DFT results

We ran HSE06 on orthorhombic CdMg3RbP3 [Pmm2] (remark: doubtful: it includes the strain energy of another functional's geometry) and found that its E_form is -0.61 eV/atom.
When tetragonal NiCo5Fe2 [I4/mmm] is calculated with HSE06 (remark: doubtful: it includes the strain energy of another functional's geometry), the E_form is -0.10 eV/atom.